{"compound": "AuMgO2", "space_group": "Cmmm", "method": "HSE06 + spin-orbit coupling", "intrinsic Seebeck coefficient at 300 K with DOS scattering [uV/K]": 597, "intrinsic Seebeck coefficient at 600 K with DOS scattering [uV/K]": 294, "intrinsic Seebeck coefficient at 900 K with DOS scattering [uV/K]": 198}
{"compound": "tiemannite (HgSe)", "method": "r2SCAN + spin-orbit coupling", "remark": "The undoped crystal's own electrons and holes change the coefficient by 10 μV/K or more up to 10¹⁹ per cm³ at 300 K, up to 10²⁰ at 600 K and up to 10²⁰ at 900 K, and the second set's often at heavier doping and lower temperature too. Those values, of which some even have their sign reversed, hang on the overlap, and on giving electrons and holes the same relaxation time. r2SCAN can close a real gap. HSE06 gives these bands no gap", "intrinsic Seebeck coefficient at 300 K with DOS scattering [uV/K]": -97, "intrinsic Seebeck coefficient at 600 K with DOS scattering [uV/K]": -86, "intrinsic Seebeck coefficient at 900 K with DOS scattering [uV/K]": -76}
{"compound": "Sr6N2Te3", "space_group": "I4/mmm", "method": "r2SCAN + spin-orbit coupling", "remark": "The undoped crystal's own electrons and holes change the coefficient by 10 μV/K or more up to 10¹⁸ per cm³ at 900 K, and the second set's often at heavier doping and lower temperature too. Those values hang on the gap, and on giving electrons and holes the same relaxation time. r2SCAN usually makes a gap too narrow. HSE06 gives these bands a gap of 1.59 eV", "intrinsic Seebeck coefficient at 600 K with DOS scattering [uV/K]": -801, "intrinsic Seebeck coefficient at 900 K with DOS scattering [uV/K]": -591}
{"compound": "Ag2BiScSe4", "space_group": "P2/m", "method": "HSE06 + spin-orbit coupling", "intrinsic Seebeck coefficient at 600 K with DOS scattering [uV/K]": 194, "intrinsic Seebeck coefficient at 900 K with DOS scattering [uV/K]": 221}
{"compound": "PtSe", "space_group": "P42/mmc", "method": "r2SCAN + spin-orbit coupling", "remark": "The undoped crystal's own electrons and holes change the coefficient by 10 μV/K or more up to 10¹⁸ per cm³ at 300 K, up to 10¹⁹ at 600 K and up to 10²⁰ at 900 K, and the second set's often at heavier doping and lower temperature too. Those values hang on the gap, and on giving electrons and holes the same relaxation time. r2SCAN usually makes a gap too narrow. HSE06 gives these bands a gap of 1.07 eV", "intrinsic Seebeck coefficient at 300 K with DOS scattering [uV/K]": -421, "intrinsic Seebeck coefficient at 600 K with DOS scattering [uV/K]": -259, "intrinsic Seebeck coefficient at 900 K with DOS scattering [uV/K]": -200}
{"compound": "Zn2CaAs2", "space_group": "P-3m1", "method": "r2SCAN + spin-orbit coupling", "remark": "The undoped crystal's own electrons and holes change the coefficient by 10 μV/K or more up to 10¹⁸ per cm³ at 900 K, and the second set's often at heavier doping and lower temperature too. Those values hang on the gap, and on giving electrons and holes the same relaxation time. r2SCAN usually makes a gap too narrow. HSE06 gives these bands a gap of 1.18 eV", "intrinsic Seebeck coefficient at 600 K with DOS scattering [uV/K]": -132, "intrinsic Seebeck coefficient at 900 K with DOS scattering [uV/K]": -66}
{"compound": "hexagonal BiRb3", "method": "HSE06 + spin-orbit coupling", "intrinsic Seebeck coefficient at 300 K with DOS scattering [uV/K]": -15, "intrinsic Seebeck coefficient at 600 K with DOS scattering [uV/K]": -20, "intrinsic Seebeck coefficient at 900 K with DOS scattering [uV/K]": -21}
{"compound": "Mg2Sn2AsP3", "space_group": "C2", "method": "r2SCAN + spin-orbit coupling", "intrinsic Seebeck coefficient at 900 K with DOS scattering [uV/K]": -857}
{"compound": "Cu2CdGeTeS3", "space_group": "Cm", "method": "HSE06 + spin-orbit coupling", "intrinsic Seebeck coefficient at 600 K with DOS scattering [uV/K]": -970, "intrinsic Seebeck coefficient at 900 K with DOS scattering [uV/K]": -639}
{"compound": "Hg5Te4Se", "space_group": "R3m", "method": "HSE06 + spin-orbit coupling", "intrinsic Seebeck coefficient at 300 K with DOS scattering [uV/K]": -72, "intrinsic Seebeck coefficient at 600 K with DOS scattering [uV/K]": -102, "intrinsic Seebeck coefficient at 900 K with DOS scattering [uV/K]": -94}
{"compound": "ZnCd2Hg2Se5", "space_group": "I-4m2", "method": "r2SCAN + spin-orbit coupling", "remark": "The undoped crystal's own electrons and holes change the coefficient by 10 μV/K or more up to 10¹⁹ per cm³ at 600 K and up to 10²⁰ at 900 K, and the second set's often at heavier doping and lower temperature too. Those values, of which some even have their sign reversed, hang on the gap, and on giving electrons and holes the same relaxation time. r2SCAN usually makes a gap too narrow. HSE06 gives these bands a gap of 0.68 eV", "intrinsic Seebeck coefficient at 300 K with DOS scattering [uV/K]": -365, "intrinsic Seebeck coefficient at 600 K with DOS scattering [uV/K]": -167, "intrinsic Seebeck coefficient at 900 K with DOS scattering [uV/K]": -111}
{"compound": "CaSr2Ba3Te6", "space_group": "C2/m", "method": "HSE06 + spin-orbit coupling", "intrinsic Seebeck coefficient at 900 K with DOS scattering [uV/K]": -214}
{"compound": "AgYSi", "space_group": "P-62m", "method": "HSE06 + spin-orbit coupling", "intrinsic Seebeck coefficient at 300 K with DOS scattering [uV/K]": -27, "intrinsic Seebeck coefficient at 600 K with DOS scattering [uV/K]": -29, "intrinsic Seebeck coefficient at 900 K with DOS scattering [uV/K]": -22}
{"compound": "Sr8P5F", "space_group": "I-4", "method": "HSE06 + spin-orbit coupling", "intrinsic Seebeck coefficient at 900 K with DOS scattering [uV/K]": -870}
{"compound": "TiKPSe5", "space_group": "C2/m", "method": "HSE06 + spin-orbit coupling", "intrinsic Seebeck coefficient at 900 K with DOS scattering [uV/K]": -360}
{"compound": "ZrI2", "space_group": "Pmn21", "method": "r2SCAN + spin-orbit coupling", "remark": "The undoped crystal's own electrons and holes change the coefficient by 10 μV/K or more up to 10¹⁸ per cm³ at 300 K, up to 10²⁰ at 600 K and up to 10²⁰ at 900 K, and the second set's often at heavier doping and lower temperature too. Those values, of which some even have their sign reversed, hang on the gap, and on giving electrons and holes the same relaxation time. r2SCAN usually makes a gap too narrow. HSE06 gives these bands a gap of 0.65 eV", "intrinsic Seebeck coefficient at 300 K with DOS scattering [uV/K]": 369, "intrinsic Seebeck coefficient at 600 K with DOS scattering [uV/K]": 158, "intrinsic Seebeck coefficient at 900 K with DOS scattering [uV/K]": 52}